Calculated properties

## indium gallium oxide (InGa3O6) (Cm), N_O defect (site 1 of 6), 16.7% N substitution
PBEsol results
net spin moment of the cell: 1 μB
largest spin moment on one atom: 0.549 μB

## baddeleyite-type NbNO (P21/c), C substituting for N, 12.5% C
PBE results
net spin moment of the cell: 0.984 μB
largest spin moment on one atom: 0.422 μB

## stishovite (SiO2) (P42/mnm), neutral Si vacancy, 24-atom cell
LDA results
remark: doubtful: the moment doesn't fit the electron count, so bands are partly filled on this k-mesh
net spin moment of the cell: 2.898 μB
largest spin moment on one atom: 0.438 μB

## InAlP2 (P3m1), neutral Al vacancy (site 1 of 2), 32-atom cell
r2SCAN results
remark: doubtful: the moment doesn't fit the electron count, so bands are partly filled on this k-mesh
net spin moment of the cell: 1.553 μB
largest spin moment on one atom: 0.236 μB

## GaAl5P3As3 (P3m1), S substituting for P (site 1 of 3), 1 in 9
B3LYP results
remark: doubtful
net spin moment of the cell: 0.500 μB
largest spin moment on one atom: 0.012 μB

## Ge5HfN8 (I-4), In_Ge defect (site 2 of 2), 1-in-10 replacement
PBEsol results
remark: doubtful
net spin moment of the cell: 0.996 μB

## gallium aluminum phosphide (Ga5AlP6) (P3m1), Sn_Ga defect (site 3 of 5), 20% Sn substitution
LDA results
remark: doubtful
net spin moment of the cell: 0.212 μB
largest spin moment on one atom: 0.042 μB

## Al2AsSb (Cm), neutral As vacancy (site 2 of 2), 32-atom cell
PBE results
remark: doubtful
net spin moment of the cell: 0.333 μB
largest spin moment on one atom: 0.020 μB

## SnSi4C5 (I-4), neutral Vac_Si defect, 30 atoms per supercell
PBEsol results
net spin moment of the cell: 2 μB
largest spin moment on one atom: 0.312 μB

## Cd6S3SeTe2 (P3m1), P substituting for Te (site 1 of 2), 1 in 6
r2SCAN+D3(BJ) results
remark: doubtful
net spin moment of the cell: 0.460 μB
largest spin moment on one atom: 0.056 μB

## BaSrZrTiO6 (F-43m), neutral Vac_O defect, 30 atoms per supercell
PBEsol results
remark: doubtful: the moment doesn't fit the electron count, so bands are partly filled on this k-mesh
net spin moment of the cell: 0.886 μB
largest spin moment on one atom: 0.099 μB

## LaScSi2O7 (C2), neutral La_i defect, 33 atoms per supercell
PBE results
net spin moment of the cell: 1 μB
largest spin moment on one atom: 0.356 μB

## Al4SbAs3 (P-43m), neutral Al_As defect, 32 atoms per supercell
PBE results
remark: doubtful: the moment doesn't fit the electron count, so bands are partly filled on this k-mesh
net spin moment of the cell: 1.555 μB
largest spin moment on one atom: 0.110 μB

## HfZrGe2O8 (I-4), N_O defect (site 1 of 2), 1-in-16 replacement
PBE results
net spin moment of the cell: 1 μB
largest spin moment on one atom: 0.891 μB

## Cs2SnCl6 (Fm-3m), neutral Sn vacancy, 36-atom cell
LDA results
net spin moment of the cell: 4.002 μB

## gold chromium vanadium oxide (AuCrV2O7) (C2), neutral Va_O defect (next to 1 Au, 1 Cr and 1 V), 33 atoms per supercell
LDA results
net spin moment of the cell: 9 μB
largest spin moment on one atom: 2.467 μB

## alpha-Si3N4, O_N defect (site 4 of 4), 1-in-16 replacement
PBEsol results
remark: doubtful
net spin moment of the cell: 0.073 μB
largest spin moment on one atom: 0.001 μB

## sodium nickel oxide (Na2NiO2) (C2/m), Ga_Ni defect, 1-in-7 replacement
PBEsol results
remark: doubtful: it relaxed to a cell whose proportions differ from the given one's by over 8%
net spin moment of the cell: 0.961 μB
largest spin moment on one atom: 0.318 μB

## InAlAsSb (P3m1), Pb_In defect, 1-in-9 replacement
PBE results
remark: doubtful
net spin moment of the cell: 0.242 μB
largest spin moment on one atom: 0.039 μB

## Cd2ZnSeTe2 (Imm2), Cu_Zn defect, 1-in-5 replacement
PBE results
remark: doubtful
net spin moment of the cell: 0.250 μB
largest spin moment on one atom: 0.069 μB

## In4NP2As (R3m), neutral In vacancy (next to 1 N), 32-atom cell
PBE results
remark: doubtful
net spin moment of the cell: 1.003 μB

## zinc blende SiGe, neutral Vac_Ge defect, 32 atoms per supercell
LDA results
remark: doubtful: the moment doesn't fit the electron count, so bands are partly filled on this k-mesh
net spin moment of the cell: 0.667 μB
largest spin moment on one atom: 0.105 μB

## Cd5HgS3Te3 (P3m1), Sb_Te defect (site 2 of 3), 1-in-9 replacement
PBE results
remark: doubtful: the moment doesn't fit the electron count, so bands are partly filled on this k-mesh
net spin moment of the cell: 0.571 μB
largest spin moment on one atom: 0.202 μB

## Ir2Cl3Br3 (Pm), S substituting for Cl (site 6 of 6), 1 in 12
PBE+D3(BJ) results
net spin moment of the cell: 1 μB
largest spin moment on one atom: 0.298 μB